First-principles data

Formula & Symmetry & System & Method & Remark & CBM depth below vacuum [eV] \\
\hline
RhBr$_{3}$ & - & tellurium-for-bromine substitution in a sheet, 1-in-24 replacement & PBEsol & doubtful & 5.29 \\
RbEuS$_{2}$ (11-20) & R-3m, No. 166 & slab thickness = 8.3 Å & PBEsol & - & 4.14 \\
Mg2Cd3Se2Te3 & I-4m2 & (100) surface, 8.9 Å film & r2SCAN & - & 3.84 \\
ZnSb$_{2}$ (001) & P2$_{1}$/c, No. 14 & slab thickness = 8.6 Å & BEEF-vdW & - & 4.08 \\
Al$_{3}$AsSb$_{2}$ (10-10) & P6$_{3}$mc, No. 186 & slab thickness = 7.3 Å & LDA & - & 4.19 \\
MoReS$_{2}$Te$_{2}$ (110) & Imm2, No. 44 & slab thickness = 10.0 Å & vdW-DF-cx & - & 4.45 \\
Ba3In2O4S2 & I4/mmm & (101) surface, 4.2 Å film & PBEsol & - & 3.82 \\
Na2MgSnSe4 & I-4 & (100) surface, 6.9 Å film & PBEsol & - & 3.93 \\